Calculated properties

PBEsol+U run on OsNiF6 (R-3) finished: net spin moment = 0.50 μ_B/atom
PBEsol+SOC run on CaRh2O6 (P-31m), on the lattice of SrRh2O6 finished: average DOS within approximately ±0.2 eV of the Fermi level = 0.900 states/eV per atom, maximum site-projected spin moment = 0.597 μ_B, largest magnitude of the atomic orbital moment μL = 0.006 μ_B
vdW-DF2 run on Sn2Sc2Te5 (P-3m1) finished: atomic volume = 35.3 Å³ per atom
PET-OMat-S (machine-learned potential) run on trigonal Nb₃CrAl₂Si₂ (P3m1, No. 156) finished: softest optical mode frequency at q = 0 (negative if unstable) = 101.8 cm^-1
DFT-PBEsol run on tetragonal Zr₈Ru₃Pd (P4/mmm, No. 123) finished: D_calc = 8.442 g/cc, average nearest-neighbor distance = 2.819 angstrom, lattice parameter a = 3.267 angstrom, c-axis lattice parameter = 21.00 angstrom, average distance from the Zr site to its 14 nearest neighbors = 3.106 angstrom
DFT-PBEsol run on tetragonal Zn₄Cu₃ (I4/mmm, No. 139), -3% [110] uniaxial strain finished: atomic volume = 12.5 Å³ per atom
PBEsol+SOC run on tetragonal Sc₅CoGa₄ (P4/mmm, No. 123), (001) in-plane biaxial strain of -1% finished: net spin moment = 0.06 μ_B/atom
r2SCAN+SOC run on rhombohedral Sr₂RuRhO₆ (R3̄, No. 148) finished: maximum site-projected spin moment = 1.836 μ_B, largest magnitude of the atomic orbital moment μL = 0.020 μ_B
DFT (LDA) run on Co2PtAl3 (P4/mmm) finished: enthalpy of formation = -0.78 eV per atom
B3PW91 run on 6H hexagonal perovskite Ba₃SrTa₂O₉, at a pressure of 3 GPa finished: calculated direct band gap = 6.104 eV
MACE-MPA-0 (machine-learned potential) run on tetragonal W₃Mo₄ (I4/mmm, No. 139) finished: enthalpy of formation = 0.00 eV per atom
DFT-r2SCAN run on tetragonal MoNi₈ (I4/mmm, No. 139) finished: calculated band gap Eg = 0.00 eV
DFT-PBEsol run on monoclinic Ca₃RhCu (P2₁/m, No. 11), (100) in-plane biaxial strain of +1.6% finished: energy difference ΔE with respect to the unstrained lattice = 2.464 meV per atom, direction-averaged in-plane stress σip (positive for tension) = 1.105 GPa
GW (G0W0 from r2SCAN) run on PdO2F2 (P-1) finished: calculated band gap Eg = 2.64 eV
DFT-PBEsol run on monoclinic Li₂Cu₂CrTe₄ (C2/m, No. 12) finished: atomic volume = 21.1 Å³ per atom
HSE06+D3(BJ) run on trigonal Ga₃In₂SbN₃As₃ (P31m, No. 157) finished: calculated band gap Eg = 0.00 eV
DFT-PBEsol run on orthorhombic FeCoPt (Pnma, No. 62), in the unit cell of FeCoNi finished: aggregate compressional wave velocity VP = 6.003 km/s, isotropic aggregate VS = 2.915 km/s, elastic Debye temperature θD = 443.4 K
DFT-PBEsol run on Ti5Al11 (P4mm), +2.4% uniaxial strain along [110] finished: atomic volume = 15.8 Å³ per atom
DFT-r2SCAN run on orthorhombic Rb₂CdGe (Cmcm, No. 63) finished: effective mass of electrons = 0.54 m₀
HSE03 run on tetragonal YGe₂TaO₈ (I4̄m2, No. 119), +4.5% [001] uniaxial strain finished: calculated band gap Eg = 4.60 eV
PET-OMat-S (machine-learned potential) run on tetragonal BaAgGa₃ (I4mm, No. 107) finished: K0 = 44 GPa
DFT-HSE06 run on Ba2MnWO6 (C2/m), on the lattice of Sr2MnWO6 (remark: doubtful) finished: calculated band gap Eg = 2.04 eV
DFT-HSE06 run on TiAu4 (I4/m), -1% biaxial strain in the (001) plane (remark: doubtful: the average over energy may be far from the value at the Fermi level itself, and can even change the other way) finished: average DOS within approximately ±0.2 eV of the Fermi level = 0.386 states/eV per atom
EAM (force field) run on Ta3Pd2 (I4/mmm), -3% biaxial strain in the (100) plane finished: energy difference ΔE with respect to the unstrained lattice = 12.24 meV per atom, direction-averaged in-plane stress σip (positive for tension) = -3.705 GPa
DFT-HSE06 run on Co2Ni2GeSi (P4mm) finished: average DOS within approximately ±0.2 eV of the Fermi level = 0.316 states/eV per atom, spin polarization near the Fermi level = 26.46 %, maximum site-projected spin moment = 1.837 μ_B
DFT-HSE06 run on rhombohedral YCr₂AlO₆ (R3, No. 146), 62% unlike-species pairs, R3 ordering (remark: not the ground state) finished: D_calc = 5.108 g/cc, average nearest-neighbor distance = 1.961 angstrom, lattice parameter a = 5.134 angstrom, c-axis lattice parameter = 27.00 angstrom
M06-SX run on GaAlBSb3 (Cm) finished: calculated band gap Eg = 0.71 eV
DFT-r2SCAN run on tetragonal Zn₂InAs₂ (I4/mmm, No. 139) finished: D_calc = 6.115 g/cc, average nearest-neighbor distance = 2.699 angstrom, lattice parameter a = 3.894 angstrom, c-axis lattice parameter = 14.17 angstrom, average distance from the As site to its 4 nearest neighbors = 2.535 angstrom
rVV10 run on tetragonal CaBi₄O₆Br₂ (I4/mmm, No. 139) finished: C33 = 39.43 GPa, C44 = 20.31 GPa, Poisson's ratio from the Hill-averaged bulk and shear moduli = 0.255
GW (G0W0 from r2SCAN) run on triclinic GeC₂N₂Se₂ (P1̄, No. 2) finished: calculated direct band gap = 3.356 eV
MACE-MPA-0 (machine-learned potential) run on monoclinic La₂Y₂PtCu₃ (Cm, No. 8) finished: K0 = 53 GPa
DFT-PBEsol run on K5AgO2Se (P4/mmm), +2% uniaxial strain along [001] finished: atomic volume = 28.0 Å³ per atom